DFT results

The band of the rock of SiH2 bonded to Cl and Sn (one mode per cell) at the reacting site after the step SiH2Cl2(g) → SiH2Cl* + Cl* (at the two atoms of one dimer (bare Si and bare Sn)) on Si(001)-2×1 with adsorbed H on all spectator sites (computational cell 2.4 nm² in area) was studied in rev-vdW-DF2 (remark: the product may have lower forms), where its harmonic normal-mode frequency equals 422 1/cm.

The band of the Si-O stretch of OH bonded to Ru and Si (mixed with the motion of the slab's own bonds; bend of CH bonded to two C and Ru; one mode per cell) at the reacting site after the step O-H* + Ru(EtCp)(dmpd) → O-Ru(EtCp)* + Hdmpd (dmpd = 2,4-dimethylpentadienyl) on SiO2(101) (α-cristobalite, 4.9 single silanols/nm²) (computational cell 1.6 nm² in area) was studied in r²SCAN+rVV10 (remark: such values missed their lab check in r2SCAN+rVV10; the product may have lower forms), where its harmonic normal-mode frequency equals 855 1/cm and its harmonic frequency with H replaced by D equals 854 1/cm.